Relaxed structures from a DFT study of these cases:
- N on Si's site with added H near the interface of Si4O5N2 on Si(001)
- N on Si's site near the interface of Si4O5N2 on Si(001)

They can include metastable forms and reference structures, such as a clean host or a free molecule. Learned potentials proposed many of the starting structures, and made any amorphous part.

A periodic cell (H6N23O54Si153, charge -2, net moment 1 μB), relaxed in r2SCAN:
236
Lattice="11.5491 0 0 0 11.5491 0 -0.5436 -0.5228 28.8671" pbc="T T T"
O 10.919 7.297 0.142
O 0.401 11.318 0.276
O 3.306 11.297 0.308
Si 10.306 11.41 0.489
Si 2.204 3.547 0.62
Si 9.309 3.84 0.577
O 5.165 6.009 0.579
Si 4.575 7.516 0.639
Si 4.949 11.238 0.627
Si 5.21 3.28 0.812
Si 9.475 7.433 0.992
Si 2.276 7.568 1.004
Si 1.847 11.326 1.108
Si 9.56 1.772 1.802
O 5.555 8.057 1.82
Si 5.473 5.221 2.033
Si 1.784 5.502 2.002
Si 9.544 9.564 1.95
Si 5.482 1.448 2.119
Si 1.832 1.812 2.202
Si 9.364 5.507 2.23
Si 5.529 9.643 2.288
Si 1.814 9.399 2.374
Si 7.578 1.696 3.253
Si 11.352 1.829 3.4
Si 11.396 5.532 3.417
Si 7.379 5.582 3.425
Si 7.608 9.62 3.388
Si 3.638 5.53 3.49
Si 11.329 9.424 3.509
Si 3.686 1.699 3.613
Si 3.682 9.532 3.74
Si 7.481 3.618 4.737
Si 7.482 7.578 4.719
Si 11.339 7.463 4.814
Si 11.348 11.415 4.782
Si 7.567 11.451 4.811
Si 3.683 3.656 4.907
Si 11.367 3.673 4.851
Si 3.681 7.474 4.876
Si 3.629 11.42 5.044
Si 9.39 7.483 6.147
Si 1.73 3.645 6.236
Si 5.623 3.635 6.217
Si 9.404 3.662 6.161
Si 1.718 7.491 6.193
Si 5.62 7.508 6.196
Si 5.643 11.386 6.223
Si 9.453 11.395 6.19
Si 1.655 11.395 6.253
Si 1.689 9.432 7.539
Si 9.422 9.428 7.513
Si 1.702 1.742 7.614
Si 5.603 1.727 7.596
Si 9.422 1.748 7.557
Si 1.723 5.583 7.588
Si 5.623 5.575 7.569
Si 9.393 5.579 7.558
Si 5.594 9.436 7.556
Si 3.657 1.703 8.929
Si 7.512 1.738 8.946
Si 11.325 1.707 8.941
Si 3.671 5.582 8.936
Si 11.331 5.577 8.941
Si 3.627 9.441 8.88
Si 7.515 9.423 8.917
Si 11.333 9.425 8.909
Si 7.504 5.568 8.979
Si 3.647 3.62 10.282
Si 7.461 3.632 10.344
Si 11.304 3.61 10.275
Si 3.631 7.545 10.275
Si 7.494 7.518 10.312
Si 11.353 7.534 10.294
Si -0.187 11.325 10.318
Si 3.639 11.324 10.292
Si 7.529 11.351 10.282
Si 5.587 -0.2 11.611
Si 1.691 3.53 11.594
Si 9.434 7.535 11.649
Si 5.542 7.595 11.65
Si 9.405 3.59 11.663
Si 5.516 3.67 11.718
Si 1.725 7.482 11.684
Si 1.748 11.266 11.709
Si 9.436 11.315 11.676
Si 1.603 5.443 12.883
Si 9.432 5.562 12.903
Si 5.531 1.665 13.022
Si 5.352 5.684 12.983
Si 1.72 1.654 13.062
Si 9.425 1.663 13.064
Si 1.8 9.368 13.146
Si 9.471 9.424 13.088
Si 5.654 9.519 13.072
Si 7.428 5.776 14.037
Si -0.255 5.456 14.324
Si 7.451 1.702 14.381
Si 3.355 5.523 14.389
Si -0.197 1.574 14.459
Si 3.644 1.648 14.455
Si -0.172 9.214 14.467
Si 3.803 9.5 14.501
Si 7.565 9.593 14.51
Si 7.301 3.852 15.273
N 2.812 6.63 15.538
Si 7.581 7.528 15.602
Si 3.653 3.629 15.698
Si 0.165 7.261 15.736
Si 11.231 3.524 15.773
Si -0.187 11.148 15.839
Si 3.619 -0.209 15.929
Si 7.598 -0.023 16.05
Si 3.858 7.793 16.102
Si 9.054 3.872 16.717
Si 9.617 7.115 16.706
Si 5.594 4.468 16.783
Si 1.729 3.23 16.964
Si 5.822 6.837 16.962
H 1.721 1.725 17.09
Si 1.646 10.716 17.245
Si 5.554 -0.019 17.316
N 9.26 5.451 17.355
Si 9.67 -0.045 17.463
O 8.302 2.793 17.781
O 1.504 9.098 17.868
O 6.027 3.994 18.343
O 5.406 10.173 18.288
N 5.648 1.393 18.424
N 9.77 7.653 18.418
O 10.248 1.133 18.509
O 1.987 3.76 18.511
O 6.305 6.971 18.532
O 9.435 10.272 18.498
Si 6.897 2.645 18.589
Si 9.637 6.012 18.887
Si 1.828 0.066 19.413
O 11.027 5.355 19.406
Si 9.379 8.955 19.426
Si 1.754 8.705 19.46
N 3.559 -0.008 19.629
O 3.39 8.762 19.599
Si 4.422 10.017 19.589
Si 4.548 1.401 19.786
N 1.038 1.606 19.934
Si 7.13 7.092 19.905
Si 10.857 1.397 20.003
Si 1.941 3.151 20.012
N 7.793 8.694 20.046
O 7.403 2.37 20.1
N 8.463 5.943 20.114
O 1.207 7.261 20.131
N 1.207 10.172 20.242
N 3.488 2.611 20.585
Si 0.434 5.831 20.613
O 7.556 -0.252 20.838
O 10.357 9.122 20.777
O 10.579 0.115 20.946
O 10.145 2.591 20.852
O 1.395 4.489 20.884
O 5.398 9.768 20.863
H 6.142 6.874 20.964
Si 7.01 9.791 21.082
Si 7.052 1.246 21.231
Si -0.153 10.304 21.244
N 5.371 1.233 21.349
Si 9.068 5.716 21.69
N 10.816 6.005 21.944
H 2.883 0.605 22.088
Si 3.881 1.678 22.069
Si 9.286 2.726 22.241
O 8.721 4.235 22.252
O 8.003 1.741 22.446
O 8.15 6.753 22.544
O 7.321 9.322 22.624
O 0.39 10.471 22.78
Si 7.259 7.855 23.304
O 5.673 7.446 23.36
O 10.221 2.423 23.524
H 1.426 4.943 23.635
O 3.97 2.082 23.654
Si 11.011 6.232 23.651
O 10.839 7.811 24.037
Si 0.994 10.949 24.221
H 7.105 4.422 24.279
N 0.887 5.506 24.279
O 3.248 8.101 24.332
O 2.52 -0.035 24.357
O 9.708 5.6 24.417
Si 4.733 7.522 24.675
O 0.1 0.623 24.779
Si 3.596 1.061 24.906
Si 10.472 1.707 24.947
N 7.865 7.773 24.908
N 7.151 4.968 25.128
N 0.905 9.518 25.156
O 4.632 6.026 25.339
Si 8.427 6.11 25.278
Si 10.927 8.789 25.331
O 4.917 0.271 25.418
O 9.809 9.949 25.42
Si 2.221 8.524 25.543
O 9.181 0.942 25.565
N 5.4 8.616 25.82
Si 1.369 5.572 25.94
O 10.893 2.861 25.982
Si 7.081 8.836 26.029
N 7.28 10.558 26.018
O 3.046 1.968 26.127
Si 5.77 5.145 26.132
O 1.838 7.097 26.215
Si 8.904 11.039 26.228
O 2.504 4.493 26.363
O 2.993 9.397 26.648
Si 5.935 -0.083 26.651
O 10.889 7.934 26.698
N 5.125 3.68 26.768
N 8.895 6.158 26.911
Si 3.424 3.308 26.996
N 0.029 5.283 26.986
Si 4.478 9.094 27.175
O 6.493 1.297 27.29
Si -0.392 3.654 27.352
O 6.319 6.031 27.387
Si 10.476 6.529 27.405
O 7.479 8.378 27.542
O 9.237 11.039 27.818
Si 6.1 2.758 27.914
Si 7.652 6.787 27.925
N 5.119 10.53 27.884
O 0.756 2.839 28.135
O 4.383 7.867 28.203
O 7.481 3.431 28.422
O 9.951 3.662 28.398
H 1.215 7.302 28.517
N 3.209 2.997 28.707

A periodic cell (H6N23O54Si153, charge -2, net moment 1 μB), relaxed in r2SCAN:
236
Lattice="11.5491 0 0 0 11.5491 0 -0.5436 -0.5228 28.8671" pbc="T T T"
O 10.911 7.302 0.143
O 0.405 11.316 0.265
O 3.305 11.298 0.306
Si 10.311 11.412 0.49
Si 2.199 3.55 0.624
Si 9.3 3.841 0.582
O 5.165 6.011 0.583
Si 4.575 7.518 0.644
Si 4.946 11.241 0.632
Si 5.203 3.282 0.815
Si 9.469 7.438 0.997
Si 2.277 7.565 1.013
Si 1.846 11.327 1.106
Si 9.562 1.772 1.8
O 5.564 8.064 1.814
Si 5.475 5.22 2.035
Si 1.784 5.498 2.01
Si 9.547 9.57 1.953
Si 5.485 1.448 2.117
Si 1.833 1.812 2.2
Si 9.362 5.509 2.233
Si 5.537 9.648 2.288
Si 1.818 9.401 2.376
Si 7.582 1.699 3.246
Si 11.355 1.826 3.398
Si 11.395 5.531 3.42
Si 7.38 5.586 3.426
Si 7.617 9.622 3.39
Si 3.642 5.527 3.495
Si 11.335 9.422 3.51
Si 3.69 1.699 3.609
Si 3.69 9.532 3.739
Si 7.486 3.619 4.735
Si 7.495 7.581 4.721
Si 11.347 7.462 4.818
Si 11.364 11.413 4.782
Si 7.584 11.457 4.813
Si 3.691 3.651 4.91
Si 11.37 3.669 4.852
Si 3.689 7.475 4.878
Si 3.644 11.421 5.044
Si 1.736 3.643 6.236
Si 5.635 3.634 6.22
Si 9.407 3.656 6.162
Si 1.728 7.49 6.195
Si 5.632 7.511 6.195
Si 9.401 7.481 6.151
Si 5.659 11.387 6.224
Si 9.475 11.394 6.192
Si 1.67 11.391 6.254
Si 1.707 9.429 7.54
Si 9.441 9.428 7.51
Si 1.719 1.738 7.614
Si 5.627 1.727 7.6
Si 9.449 1.744 7.566
Si 1.735 5.58 7.585
Si 5.636 5.578 7.564
Si 9.414 5.574 7.552
Si 5.611 9.438 7.555
Si 3.677 1.703 8.924
Si 3.687 5.582 8.931
Si 11.348 5.575 8.94
Si 3.644 9.441 8.882
Si 7.536 9.421 8.912
Si 11.352 9.429 8.909
Si 7.542 1.7 8.955
Si 11.351 1.726 8.958
Si 7.524 5.558 8.967
Si -0.182 3.634 10.306
Si 3.683 3.62 10.276
Si 7.528 3.606 10.313
Si -0.178 7.532 10.288
Si 3.647 7.542 10.274
Si 7.525 7.513 10.295
Si -0.189 11.334 10.313
Si 3.653 11.329 10.288
Si 7.524 11.315 10.322
Si 1.761 3.589 11.64
Si 9.458 7.536 11.645
Si 5.573 7.581 11.623
Si 5.591 3.589 11.657
Si 9.451 3.59 11.666
Si 1.739 7.506 11.678
Si 1.748 11.317 11.677
Si 5.566 11.297 11.657
Si 9.448 11.308 11.695
Si 5.551 5.608 12.856
Si 9.512 5.568 12.906
Si 5.54 1.634 13.04
Si 1.755 5.509 12.964
Si 1.74 1.682 13.064
Si 9.438 1.669 13.071
Si 1.779 9.428 13.086
Si 5.595 9.447 13.125
Si 9.441 9.409 13.105
Si 7.521 5.763 14.059
Si -0.167 5.428 14.324
Si 3.694 5.554 14.293
Si 7.466 1.692 14.391
Si -0.162 9.305 14.436
Si -0.182 1.608 14.457
Si 3.644 1.636 14.476
Si 3.687 9.362 14.531
Si 7.532 9.571 14.529
Si 7.308 3.841 15.283
Si 7.52 7.515 15.64
Si 3.669 3.662 15.7
Si 0.233 7.3 15.661
Si 11.247 3.534 15.795
Si 3.369 7.339 15.801
Si -0.2 11.206 15.843
Si 3.592 -0.272 15.937
Si 7.581 -0.036 16.06
N 1.784 7.042 16.251
Si 9.058 3.871 16.728
Si 5.603 4.452 16.802
Si 9.635 7.125 16.765
Si 1.748 3.266 16.978
Si 5.607 6.822 16.964
H 1.788 1.761 17.099
Si 5.532 -0.032 17.314
Si 1.593 10.775 17.282
N 9.264 5.454 17.367
Si 9.652 -0.044 17.475
O 8.315 2.787 17.79
O 1.372 9.19 17.911
O 5.383 10.163 18.286
N 5.637 1.387 18.418
O 6.05 3.985 18.357
O 10.239 1.129 18.523
O 1.996 3.785 18.526
O 6.219 6.974 18.511
N 9.794 7.638 18.465
O 9.438 10.252 18.492
Si 6.904 2.625 18.592
Si 9.619 5.992 18.915
O 11.009 5.332 19.423
Si 9.366 8.953 19.447
Si 1.81 0.092 19.452
Si 1.699 8.735 19.466
O 3.342 8.774 19.539
N 3.544 0 19.631
Si 4.389 10.016 19.579
Si 4.54 1.404 19.787
Si 7.075 7.078 19.876
Si 10.843 1.416 20.016
N 1.024 1.636 19.958
Si 1.938 3.173 20.028
N 7.764 8.675 20.024
O 7.409 2.338 20.097
N 8.416 5.927 20.109
O 1.16 7.286 20.136
N 1.198 10.198 20.294
N 3.484 2.618 20.59
Si 0.412 5.843 20.624
O 7.529 -0.276 20.828
O 10.328 9.147 20.8
O 10.126 2.611 20.857
O 1.392 4.514 20.896
H 6.101 6.867 20.949
O 5.363 9.743 20.851
O 10.557 0.137 20.96
Si 6.977 9.769 21.069
Si 7.045 1.225 21.233
N 5.364 1.23 21.347
Si -0.178 10.327 21.274
Si 9.03 5.71 21.693
N 10.782 6.008 21.944
H 2.877 0.608 22.088
Si 3.877 1.68 22.074
Si 9.268 2.724 22.25
O 8.688 4.229 22.258
O 7.997 1.72 22.446
O 8.114 6.749 22.538
O 7.295 9.311 22.609
O 0.346 10.495 22.81
Si 7.233 7.851 23.306
O 5.648 7.445 23.362
O 10.208 2.422 23.528
H 1.394 4.935 23.637
O 3.965 2.082 23.657
Si 10.989 6.239 23.653
O 10.824 7.818 24.036
Si 0.976 10.962 24.245
H 7.089 4.426 24.283
N 0.868 5.514 24.277
O 3.232 8.107 24.336
O 2.506 -0.027 24.358
O 9.685 5.606 24.412
Si 4.715 7.525 24.682
O 0.094 0.64 24.811
Si 3.587 1.064 24.911
N 7.848 7.776 24.905
Si 10.456 1.716 24.961
N 7.135 4.975 25.131
N 0.891 9.524 25.164
O 4.616 6.03 25.347
Si 8.41 6.114 25.283
Si 10.913 8.795 25.332
O 4.906 0.271 25.419
O 9.796 9.956 25.416
Si 2.207 8.529 25.549
O 9.165 0.947 25.569
N 5.387 8.621 25.821
Si 1.356 5.576 25.94
O 10.868 2.878 25.987
Si 7.067 8.841 26.03
N 7.269 10.561 26.018
O 3.035 1.974 26.127
Si 5.756 5.15 26.138
O 1.824 7.101 26.215
Si 8.892 11.042 26.232
O 2.491 4.495 26.358
Si 5.925 -0.08 26.654
O 10.874 7.938 26.697
O 2.981 9.402 26.652
N 5.114 3.684 26.77
N 8.883 6.164 26.912
Si 3.413 3.313 26.998
N 0.018 5.29 26.987
Si 4.467 9.098 27.18
O 6.484 1.302 27.285
Si -0.402 3.663 27.361
O 6.309 6.038 27.39
Si 10.465 6.534 27.408
O 7.469 8.383 27.541
O 9.233 11.037 27.819
Si 6.092 2.761 27.917
Si 7.642 6.793 27.931
N 5.112 10.532 27.886
O 0.751 2.848 28.135
O 4.37 7.867 28.202
O 7.476 3.432 28.419
O 9.942 3.672 28.406
H 1.215 7.297 28.526
N 3.203 3 28.706

A periodic cell (H6N23O54Si153, charge -1), relaxed in r2SCAN:
236
Lattice="11.5491 0 0 0 11.5491 0 -0.5436 -0.5228 28.8671" pbc="T T T"
O 10.925 7.302 0.154
O 0.392 11.323 0.292
O 3.303 11.3 0.316
Si 10.297 11.41 0.489
Si 2.205 3.545 0.614
Si 9.312 3.845 0.581
O 5.151 6.011 0.579
Si 4.569 7.52 0.642
Si 4.946 11.237 0.623
Si 5.215 3.279 0.811
Si 9.477 7.435 0.993
Si 2.268 7.574 1.007
Si 1.843 11.329 1.112
Si 9.555 1.776 1.804
O 5.541 8.054 1.835
Si 5.465 5.225 2.029
Si 1.78 5.503 1.999
Si 9.539 9.566 1.951
Si 5.476 1.447 2.12
Si 1.828 1.815 2.204
Si 9.359 5.512 2.234
Si 5.519 9.644 2.288
Si 1.807 9.403 2.378
Si 7.57 1.699 3.253
Si 11.345 1.835 3.401
Si 11.391 5.533 3.419
Si 7.369 5.592 3.415
Si 7.6 9.627 3.384
Si 3.632 5.532 3.491
Si 11.322 9.431 3.51
Si 3.681 1.702 3.615
Si 3.674 9.539 3.743
Si 7.467 3.628 4.72
Si 7.471 7.586 4.708
Si 11.331 7.468 4.81
Si 11.339 11.424 4.782
Si 7.556 11.458 4.807
Si 3.674 3.659 4.906
Si 11.353 3.675 4.852
Si 3.674 7.479 4.872
Si 3.619 11.427 5.047
Si 9.377 3.67 6.147
Si 9.376 7.49 6.135
Si 1.719 3.65 6.23
Si 5.618 3.639 6.209
Si 1.709 7.497 6.186
Si 5.613 7.516 6.189
Si 5.636 11.397 6.222
Si 9.44 11.409 6.185
Si 1.644 11.408 6.253
Si 9.373 5.583 7.544
Si 1.677 9.441 7.53
Si 5.585 9.444 7.55
Si 9.403 9.437 7.501
Si 5.601 1.739 7.596
Si 1.688 1.753 7.616
Si 9.392 1.764 7.553
Si 1.709 5.588 7.579
Si 5.617 5.582 7.561
Si 3.654 1.722 8.92
Si 11.294 1.749 8.922
Si 3.661 5.587 8.921
Si 11.309 5.584 8.921
Si 7.501 9.43 8.915
Si 11.314 9.443 8.888
Si 3.616 9.456 8.867
Si 7.498 1.727 8.972
Si 7.492 5.566 8.974
Si 11.301 -0.185 10.265
Si 3.655 3.634 10.278
Si 7.48 3.634 10.349
Si 11.305 3.639 10.282
Si 7.481 7.52 10.297
Si 11.317 7.543 10.257
Si 3.614 7.553 10.251
Si 3.628 11.345 10.274
Si 7.482 11.331 10.32
Si 1.687 -0.182 11.608
Si 1.703 3.575 11.597
Si 1.685 7.516 11.63
Si 9.417 7.546 11.639
Si 5.522 7.59 11.627
Si 5.537 3.636 11.707
Si 9.419 3.613 11.687
Si 5.529 11.311 11.669
Si 9.412 11.326 11.679
Si 1.658 5.497 12.883
Si 9.458 5.597 12.929
Si 5.455 5.663 12.934
Si 1.676 9.479 12.978
Si 1.711 1.688 13.05
Si 5.514 1.653 13.052
Si 9.417 1.674 13.071
Si 5.537 9.446 13.129
Si 9.381 9.429 13.084
Si 7.47 5.808 14.101
Si -0.191 5.474 14.327
Si 3.504 5.574 14.29
Si 7.451 1.7 14.393
Si -0.21 9.312 14.389
Si 3.538 9.431 14.417
Si -0.198 1.599 14.453
Si 3.615 1.647 14.479
Si 7.495 9.566 14.535
Si 7.311 3.85 15.285
Si 0.296 7.361 15.643
Si 3.647 3.687 15.701
Si 3.115 7.459 15.681
Si 7.566 7.543 15.708
Si 11.246 3.539 15.781
Si -0.188 11.182 15.846
Si 3.592 -0.283 15.93
Si 7.584 -0.036 16.055
Si 9.069 3.883 16.724
Si 5.614 4.459 16.797
Si 9.706 7.136 16.766
Si 1.738 3.24 16.98
N 4.177 7.509 16.951
H 1.764 1.736 17.072
Si 5.675 6.822 17.081
Si 5.549 -0.057 17.322
Si 1.628 10.717 17.278
N 9.325 5.466 17.357
Si 9.665 -0.053 17.477
O 8.327 2.799 17.782
O 1.485 9.101 17.89
O 6.035 3.956 18.346
O 5.427 10.161 18.312
N 5.651 1.372 18.405
O 10.252 1.122 18.515
O 1.994 3.758 18.523
N 9.851 7.64 18.463
O 9.458 10.243 18.492
Si 6.912 2.615 18.581
O 6.37 6.875 18.564
Si 9.676 5.993 18.918
Si 1.836 0.061 19.443
O 11.064 5.326 19.421
Si 1.76 8.701 19.484
Si 9.404 8.946 19.454
N 3.568 -0.021 19.626
O 3.383 8.765 19.644
Si 4.431 9.997 19.602
Si 4.561 1.385 19.782
N 1.046 1.605 19.942
Si 7.159 7.058 19.939
Si 10.864 1.397 20.011
Si 1.959 3.144 20.028
N 7.813 8.668 20.047
O 7.428 2.326 20.083
N 8.5 5.921 20.134
O 1.21 7.255 20.145
N 1.207 10.171 20.262
N 3.506 2.596 20.584
Si 0.459 5.818 20.637
O 7.574 -0.279 20.834
O 10.361 9.128 20.809
O 10.154 2.595 20.854
O 1.424 4.48 20.904
O 5.413 9.746 20.872
O 10.58 0.118 20.954
H 6.176 6.855 21.004
Si 7.024 9.767 21.085
Si 7.071 1.219 21.227
N 5.39 1.217 21.34
Si -0.148 10.312 21.269
Si 9.093 5.697 21.717
N 10.838 5.989 21.962
H 2.907 0.59 22.09
Si 3.904 1.664 22.069
Si 9.299 2.712 22.248
O 8.73 4.22 22.273
O 8.018 1.722 22.441
O 8.171 6.741 22.557
O 7.342 9.305 22.626
O 0.391 10.489 22.8
Si 7.274 7.843 23.313
O 5.687 7.438 23.369
O 10.239 2.405 23.525
O 3.991 2.075 23.652
H 1.442 4.935 23.656
Si 11.029 6.227 23.669
O 10.854 7.806 24.048
Si 1.002 10.955 24.242
H 7.12 4.411 24.292
N 0.904 5.503 24.297
O 3.257 8.097 24.34
O 2.53 -0.032 24.364
O 9.723 5.594 24.43
Si 4.742 7.516 24.679
O 0.112 0.626 24.814
Si 3.609 1.062 24.908
N 7.877 7.766 24.918
Si 10.478 1.705 24.958
N 7.163 4.963 25.139
N 0.914 9.519 25.166
O 4.64 6.021 25.346
Si 8.439 6.103 25.289
Si 10.937 8.788 25.339
O 4.927 0.272 25.426
O 9.817 9.948 25.425
Si 2.231 8.524 25.549
O 9.182 0.941 25.568
N 5.409 8.61 25.826
O 10.878 2.871 25.989
Si 1.382 5.576 25.956
Si 7.09 8.832 26.034
N 7.286 10.554 26.022
O 3.055 1.973 26.125
Si 5.779 5.143 26.137
O 1.848 7.101 26.231
Si 8.908 11.037 26.227
O 2.514 4.497 26.382
Si 5.944 -0.085 26.656
O 10.894 7.937 26.71
O 3.003 9.401 26.652
N 5.133 3.677 26.775
N 8.903 6.154 26.924
Si 3.433 3.307 26.999
N 0.039 5.286 27
Si 4.487 9.093 27.176
O 6.503 1.293 27.302
Si -0.39 3.658 27.357
O 6.323 6.028 27.397
Si 10.484 6.532 27.416
O 7.486 8.377 27.55
O 9.236 11.04 27.82
Si 6.109 2.756 27.914
Si 7.656 6.786 27.929
N 5.125 10.53 27.89
O 0.758 2.833 28.132
O 4.387 7.874 28.214
O 7.487 3.432 28.428
O 9.965 3.668 28.42
H 1.21 7.311 28.52
N 3.213 2.99 28.711

A periodic cell (H6N23O54Si153, charge -1), relaxed in r2SCAN:
236
Lattice="11.5491 0 0 0 11.5491 0 -0.5436 -0.5228 28.8671" pbc="T T T"
O 10.912 7.299 0.141
O 0.393 11.323 0.29
O 3.306 11.3 0.321
Si 10.298 11.409 0.487
Si 2.197 3.548 0.617
Si 9.303 3.845 0.578
O 5.164 6.012 0.584
Si 4.577 7.519 0.644
Si 4.949 11.239 0.626
Si 5.205 3.282 0.808
Si 9.469 7.434 0.986
Si 2.276 7.566 1.007
Si 1.844 11.327 1.113
Si 9.56 1.775 1.804
O 5.555 8.056 1.831
Si 5.472 5.222 2.034
Si 1.786 5.5 2.007
Si 9.545 9.562 1.95
Si 5.483 1.451 2.119
Si 1.834 1.812 2.205
Si 9.363 5.511 2.232
Si 5.531 9.644 2.289
Si 1.816 9.398 2.374
Si 7.58 1.695 3.257
Si 11.354 1.83 3.402
Si 11.397 5.529 3.42
Si 7.38 5.584 3.425
Si 7.613 9.623 3.39
Si 3.641 5.528 3.497
Si 11.333 9.421 3.506
Si 3.69 1.699 3.615
Si 3.685 9.533 3.74
Si 7.49 3.619 4.733
Si 7.489 7.581 4.714
Si 11.348 7.462 4.81
Si 11.36 11.414 4.775
Si 7.577 11.454 4.816
Si 3.691 3.653 4.911
Si 11.372 3.67 4.854
Si 3.69 7.476 4.874
Si 3.637 11.421 5.045
Si 9.4 7.483 6.141
Si 1.738 3.643 6.236
Si 5.636 3.63 6.216
Si 9.408 3.658 6.162
Si 1.727 7.49 6.189
Si 5.631 7.511 6.192
Si 5.653 11.388 6.223
Si 9.473 11.398 6.187
Si 1.663 11.396 6.251
Si 1.701 9.432 7.535
Si 9.439 9.429 7.508
Si 1.715 1.739 7.615
Si 5.625 1.726 7.6
Si 9.447 1.744 7.566
Si 1.735 5.582 7.585
Si 5.641 5.577 7.564
Si 9.407 5.578 7.552
Si 5.608 9.437 7.554
Si 3.674 1.705 8.922
Si 3.688 5.581 8.927
Si 11.344 5.58 8.937
Si 3.639 9.444 8.875
Si 7.534 9.421 8.91
Si 11.349 9.431 8.906
Si 7.54 1.7 8.954
Si 11.349 1.729 8.958
Si 7.523 5.558 8.971
Si -0.189 3.638 10.303
Si 3.679 3.621 10.273
Si 7.526 3.605 10.313
Si -0.182 7.535 10.285
Si 3.645 7.545 10.264
Si 7.522 7.515 10.293
Si -0.191 11.336 10.308
Si 3.651 11.33 10.283
Si 7.522 11.316 10.318
Si 1.756 3.595 11.637
Si 9.454 7.537 11.644
Si 5.568 7.585 11.62
Si 5.588 3.591 11.654
Si 9.448 3.592 11.666
Si 1.737 7.507 11.674
Si 1.746 11.32 11.675
Si 5.564 11.298 11.654
Si 9.446 11.309 11.693
Si 5.546 5.61 12.85
Si 9.507 5.57 12.904
Si 5.538 1.636 13.037
Si 1.75 5.512 12.962
Si 1.736 1.685 13.06
Si 9.437 1.669 13.07
Si 1.777 9.429 13.085
Si 5.592 9.449 13.122
Si 9.438 9.411 13.103
Si 7.515 5.767 14.054
Si -0.171 5.431 14.321
Si 3.69 5.557 14.287
Si 7.463 1.693 14.387
Si -0.166 9.308 14.433
Si -0.183 1.609 14.454
Si 3.64 1.638 14.471
Si 3.685 9.366 14.527
Si 7.529 9.572 14.525
Si 7.304 3.844 15.277
Si 7.518 7.516 15.637
Si 3.665 3.665 15.695
Si 0.228 7.303 15.656
Si 11.244 3.536 15.791
Si 3.37 7.343 15.796
Si -0.201 11.208 15.841
Si 3.587 -0.269 15.934
Si 7.578 -0.033 16.058
N 1.783 7.043 16.233
Si 9.053 3.873 16.724
Si 5.601 4.451 16.799
Si 9.632 7.126 16.766
Si 1.744 3.266 16.974
Si 5.606 6.823 16.963
H 1.781 1.76 17.081
Si 5.527 -0.03 17.314
Si 1.59 10.774 17.283
N 9.262 5.455 17.361
Si 9.65 -0.044 17.476
O 8.309 2.784 17.778
O 1.37 9.187 17.904
O 5.378 10.161 18.277
N 5.634 1.388 18.413
O 6.049 3.985 18.351
O 10.236 1.129 18.519
O 1.997 3.781 18.52
O 6.218 6.973 18.506
N 9.791 7.637 18.46
O 9.434 10.249 18.484
Si 6.901 2.624 18.589
Si 9.616 5.991 18.913
O 11.007 5.331 19.418
Si 9.363 8.952 19.445
Si 1.809 0.091 19.453
Si 1.696 8.733 19.462
O 3.339 8.773 19.531
N 3.543 -0.001 19.625
Si 4.387 10.014 19.574
Si 4.538 1.403 19.786
Si 7.072 7.077 19.874
Si 10.841 1.415 20.015
N 1.022 1.635 19.952
Si 1.937 3.172 20.025
N 7.761 8.675 20.02
O 7.409 2.337 20.092
N 8.414 5.927 20.105
O 1.157 7.285 20.129
N 1.196 10.197 20.288
N 3.483 2.617 20.587
Si 0.411 5.841 20.62
O 7.528 -0.276 20.822
O 10.327 9.146 20.795
O 5.361 9.742 20.844
O 10.124 2.611 20.854
O 1.39 4.513 20.889
H 6.097 6.865 20.946
O 10.556 0.135 20.957
Si 6.975 9.769 21.066
Si 7.044 1.224 21.23
N 5.363 1.23 21.343
Si -0.179 10.325 21.27
Si 9.029 5.709 21.69
N 10.781 6.007 21.941
H 2.876 0.609 22.088
Si 3.876 1.681 22.072
Si 9.266 2.724 22.246
O 8.685 4.228 22.256
O 7.996 1.719 22.442
O 8.114 6.747 22.537
O 7.293 9.311 22.606
O 0.346 10.489 22.807
Si 7.232 7.851 23.302
O 5.647 7.445 23.362
O 10.204 2.424 23.527
H 1.403 4.941 23.632
Si 10.989 6.237 23.649
O 3.965 2.082 23.656
O 10.824 7.815 24.036
Si 0.976 10.96 24.24
H 7.085 4.426 24.28
N 0.868 5.512 24.275
O 3.231 8.109 24.338
O 2.506 -0.029 24.36
O 9.687 5.603 24.412
Si 4.713 7.525 24.679
O 0.091 0.637 24.804
Si 3.585 1.063 24.908
N 7.847 7.775 24.904
Si 10.455 1.715 24.954
N 7.134 4.973 25.13
N 0.891 9.524 25.166
O 4.613 6.031 25.348
Si 8.41 6.113 25.277
Si 10.913 8.793 25.33
O 4.905 0.272 25.421
O 9.795 9.953 25.418
O 9.165 0.949 25.571
Si 2.206 8.529 25.55
N 5.387 8.619 25.823
Si 1.356 5.576 25.936
O 10.871 2.873 25.986
Si 7.068 8.839 26.027
N 7.269 10.561 26.019
O 3.036 1.971 26.129
Si 5.755 5.151 26.134
O 1.824 7.099 26.217
Si 8.892 11.042 26.227
O 2.489 4.494 26.363
Si 5.926 -0.079 26.65
O 10.874 7.939 26.699
O 2.978 9.396 26.661
N 5.113 3.684 26.771
N 8.882 6.161 26.91
Si 3.412 3.312 26.994
N 0.019 5.288 26.986
Si 4.468 9.098 27.177
O 6.484 1.3 27.292
Si -0.403 3.662 27.354
O 6.306 6.034 27.392
Si 10.464 6.533 27.402
O 7.469 8.382 27.542
O 9.23 11.039 27.819
Si 6.093 2.763 27.909
Si 7.64 6.791 27.923
N 5.112 10.534 27.886
O 0.744 2.842 28.139
O 4.382 7.877 28.215
O 7.472 3.432 28.431
O 9.946 3.671 28.409
H 1.214 7.293 28.519
N 3.201 2.999 28.709
